According to DFT-PBEsol, HfPdSi (P-62m) (remark: without LO-TO splitting) has a highest zone-center phonon of 354 cm⁻¹.
At the PET-OMat-S (machine-learned potential) level, Y7Pd2S2 (Imm2, No. 44) (remark: without LO-TO splitting) shows a highest zone-center phonon of 239 cm⁻¹.
At the PET-OMat-S (machine-learned potential) level, BeCdSe2 (I-42d) (remark: without LO-TO splitting) shows a highest zone-center phonon of 479 cm⁻¹.
According to DFT-PBEsol, WCo2Al (P4/mmm, No. 123) (remark: without LO-TO splitting) has a highest zone-center phonon of 359 cm⁻¹.
At the PET-OMat-S (machine-learned potential) level, LaPdCuSn2 (P21/m, No. 11) (remark: without LO-TO splitting) shows a highest zone-center phonon of 194 cm⁻¹.
According to SevenNet-0 (machine-learned potential), TaCo2Ni (I-4m2) (remark: without LO-TO splitting) has a highest zone-center phonon of 233 cm⁻¹.
According to DFT-PBEsol, Mg2V2O7 (C2/m, No. 12) (remark: without LO-TO splitting) has a highest zone-center phonon of 911 cm⁻¹.
At the DFT-PBEsol level, Co2PdNi5 (R3m) (remark: without LO-TO splitting) shows a highest zone-center phonon of 305 cm⁻¹.